We ran transition-state theory on optB88-vdW//r2SCAN+rVV10 on bis(ethylcyclopentadienyl)ruthenium adsorbed on a full inhibitor layer of butyltrihydroxysilane (bound by Si(nBu)(OH)3 → SiC4H11O3* + H*; 2.8 per nm²), less one molecule per cell, on methylated amorphous SiO2 (a model of SiOCH), with 2.8 Si-CH3 and 1.4 OH per nm² (1.45 nm² cell) (remark: not checked against measurements; one patch of a glass that a learned potential made; the slab may have a lower form; with estimated vibrations) and found that its Arrhenius activation energy for molecular desorption (250 °C) is 1.08 eV, its log10 of the rate constant for non-dissociative desorption in s⁻¹ at 150 °C is 5.4, its log10 of the rate constant for non-dissociative desorption in s⁻¹ at 250 °C is 7.9 and its log10 of the rate constant for non-dissociative desorption in s⁻¹ at 350 °C is 9.5.